Computed values

DFT-r2SCAN run on NiTi2Zr [Cmcm], (001) facet, no spin finished: E_surf = 2.23 J/m²
DFT-r2SCAN run on Al2ZnSc [P4/mmm], (100) facet finished: E_surf = 1.58 J/m²
r2SCAN+rVV10 run on CsAs2Te4 [P-1], (001) surface finished: E_surf = 0.21 J/m²
r2SCAN+rVV10 run on ZrBi6O12 [R-3], (10-10) facet (remark: perhaps lowered by a distortion) finished: E_surf = 0.44 J/m²
DFT-r2SCAN run on CaGaSn [P63/mmc], (0001) surface finished: E_surf = 0.76 J/m²
DFT-r2SCAN run on Bi3Zr2Hf [Cmcm], (010) facet finished: E_surf = 0.65 J/m²
DFT-r2SCAN run on normal spinel magnesium indium sulfide, (100) facet finished: E_surf = 0.50 J/m²
DFT-r2SCAN run on Pb2AlZr5 [I4/mcm], (321) facet finished: E_surf = 1.59 J/m²
r2SCAN+rVV10 run on Mo3Nb [Fm-3m], (110) facet finished: E_surf = 3.26 J/m²
r2SCAN+rVV10 run on RbSmSe4 [P4/nbm], (001) surface (remark: may be polar) finished: E_surf = 0.84 J/m²
DFT-PBEsol run on Ti4HfN [C2/c], (11-3) facet finished: E_surf = 2.34 J/m²
DFT-r2SCAN run on Fe3Zr2Ge [P6_3/mmc], (21-30) facet finished: E_surf = 2.26 J/m²
DFT-r2SCAN run on GaTi3N2 [P63/mmc], (10-11) surface finished: E_surf = 1.89 J/m²
DFT-r2SCAN run on V2TiC2 [Immm], (011) facet finished: E_surf = 2.75 J/m²
DFT-r2SCAN run on ZnSr2O3 [C2/c], (010) facet finished: E_surf = 0.92 J/m²
DFT-r2SCAN run on MgSnO3 (magnesium metastannate) [Pnma], (100) facet finished: E_surf = 1.67 J/m²
r2SCAN+rVV10 run on Pb2Ag3Cl7 [Cmc2_1], (401) facet (remark: perhaps lowered by a distortion) finished: E_surf = 0.33 J/m²
DFT-r2SCAN run on Zn2AgBO4 [I-42m], (102) facet finished: E_surf = 0.93 J/m²
DFT-r2SCAN run on V2Mn3Ga [P-3m1], (01-11) surface finished: E_surf = 1.89 J/m²
r2SCAN+rVV10 run on InBiSe [Pnma], (201) facet finished: E_surf = 0.57 J/m²
DFT-r2SCAN run on Ba3Sn2N2 [P21/m], (100) surface finished: E_surf = 0.53 J/m²
r2SCAN+rVV10 run on ordered In0.75Ga0.25Sb [P-43m], (211) facet finished: E_surf = 0.47 J/m²
r2SCAN+rVV10 run on ZrOS [P213], (210) surface finished: E_surf = 1.30 J/m²
DFT-r2SCAN run on PtTe5 [P-3m1], (01-13) surface finished: E_surf = 0.22 J/m²
DFT-r2SCAN run on In5Ag6Ca3 [Immm], (031) facet (remark: perhaps lowered by a distortion) finished: E_surf = 0.77 J/m²
r2SCAN+rVV10 run on InBa [Cmcm], (130) facet finished: E_surf = 0.62 J/m²
DFT-PBEsol run on AuSi [Cmcm], (001) facet finished: E_surf = 0.99 J/m²
DFT-r2SCAN run on Sn2Ni2TiSc [R3m], (0001) facet, no spin finished: E_surf = 1.47 J/m²
DFT-r2SCAN run on Ba2Sn3O8 [C2/m], (31-1) surface finished: E_surf = 0.73 J/m²
r2SCAN+rVV10 run on Ca2LaZn [I4/mmm], (001) surface finished: E_surf = 0.62 J/m²
DFT-r2SCAN run on Sc5Se4S [R-3m], (01-12) surface finished: E_surf = 0.76 J/m²
DFT-r2SCAN run on Zr5Si3 [I4/mcm], (001) surface finished: E_surf = 1.80 J/m²